Formula & Space group & System & Method & Result \\
\hline
Rh$_4$Bi$_4$Sb$_3$Te & P1 & - & a learned potential, on a structure that the potential relaxed and DFT didn't & volume after relaxation with a machine-learning interatomic potential instead of DFT 22.99 Å³ per atom; formation energy from a machine-learning potential on its own relaxed structure without DFT relaxation -0.363 eV/atom; machine-learned force field energy above the hull of competing phases (MLFF-optimised geometry, not optimised by DFT) 31 meV per atom \\
Ti$_2$CBi & Pmmn & spin-unpolarized & r2SCAN+rVV10 & calculated VBM–CBM gap 0.0 eV \\
ordered Ti$_3$In$_{0.5}$Ga$_{0.5}$ & Pm$\bar{3}$ & - & DFT (r2SCAN) & ΔH$_f$ -0.2 eV/atom \\
TiPdGe & F$\bar{4}$3m & - & DFT (r2SCAN) & incompressibility 148 GPa \\